First-principles data

According to r2SCAN+rVV10, a 4-atom W cluster on bare wurtzite ZnO(10-10) (lowest heaped or upright form) has a shortest W-W internuclear distance in the cluster of 2.29 angstrom, a shortest distance to a surface O atom of 2.06 angstrom, a q_B(cluster) of 1.73 e, a sum of the Hirshfeld spin moments of the cluster atoms of 0.0 Bohr magnetons and an energy to detach the cluster from the support with its shape held frozen (positive if bound) of 8.13 eV. According to r2SCAN+rVV10, an isolated Mg atom on unsupported graphene with a carbon divacancy (remark: this method missed its lab check) has an adsorption energy at the most stable site, relative to the isolated atom (positive = bound) of 1.98 eV, a saddle-point energy for permeation relative to the free atom of -1.07 eV, a relative energy of the deepest site (zero: Mg atom in its bulk) of -0.17 eV, an energy relative to bulk Mg at the transition state for passing through of 0.74 eV, an energy at the global minimum site vs. adatom on the pristine sheet of -1.84 eV and an energy difference between the penetration transition state and an adatom on the pristine sheet, positive if the transition state is higher of -0.93 eV. According to optB88-vdW//rev-vdW-DF2, Mo(PF2)(PF3)3* → Mo(PF2)(PF3)2* + PF3* on Mo(110) (remark: this method puts whole depositions too far uphill) has a reaction energy at infinite separation of the adsorbed species of -0.21 eV. At the harmonic transition-state theory on optB88-vdW//rev-vdW-DF2 level, AlI2(a) → AlI(a) + I(a) on the Al-terminated (001) face of θ-CuAl2 (remark: the same calculation in rev-vdW-DF2 missed its lab check on barriers) shows a log10 k_fwd (s⁻¹) at 200 °C of 9.1, a log10 k_fwd (s⁻¹) at 300 °C of 9.7, a log10 k_fwd (s⁻¹) at 400 °C of 10.2 and a log10(k_rev/s⁻¹) at 300 °C, per site at unit coverages of 11.9.